tetragonal FeCoRhPt in No. 119 / r2SCAN + spin-orbit coupling / MCA constant: 4.18 MJ/m³ / magnetic anisotropy energy (MAE): 0.70 meV per magnetic atom / magnetocrystalline anisotropy field μ₀H_A: 7.3 T / magnetic hardness parameter: 1.59 / BH_max limit: 415 kJ/m³ / spin contribution to the magnetization: 1.44 T